DFT results

ordered Ga0.125Al0.875N [Cm, No. 8], Cd_Al, atomically ordered alloy, substitution at the 2a Wyckoff site, 4 neighbouring N atoms, average site–N distance 1.90 Å, atoms exchanged with the pure elements; rev-vdW-DF2 with HSE06 band edges (remark: not converged with the cell's size; not checked against measurements); midgap formation energy: 4.91 eV; defect charge state q (EF at midgap): -1 e
zinc-blende GeSi [F-43m], Na on Ge's site, with the pure elements as reservoirs; HSE06 (remark: not converged with the cell's size; not checked against measurements); midgap formation energy: 4.31 eV; defect charge state q (EF at midgap): -1 e; energy of formation for net charge -1 with the electron chemical potential at the VBM: 4.86 eV; energy of formation for net charge -2 with the electron chemical potential at the VBM: 5.59 eV
Dy2O3 [Ia-3], F on O's site, with the pure elements as reservoirs; HSE06 (remark: the guest's 4f shell is frozen; not checked against measurements); midgap formation energy: -1.24 eV; defect charge state q (EF at midgap): 1 e; energy of formation for net charge +1 with the electron chemical potential at the VBM: -3.98 eV; energy of formation for net charge 0 with the electron chemical potential at the VBM: 1.02 eV
ordered In0.125Al0.875N [Cm, No. 8], Mn_Al, ordered alloy, 4b site with 4 N nearest neighbors at an average distance of 1.90 Å, chemical potentials set to those of the pure elements; HSE06 (remark: a hybrid suits this metal reservoir poorly; not checked against measurements); midgap formation energy: 2.59 eV; defect charge state q (EF at midgap): -1 e; energy of formation for net charge +2 with the electron chemical potential at the VBM: 1.16 eV; energy of formation for net charge +1 with the electron chemical potential at the VBM: 1.60 eV; energy of formation for net charge 0 with the electron chemical potential at the VBM: 2.67 eV; energy of formation for net charge -1 with the electron chemical potential at the VBM: 4.86 eV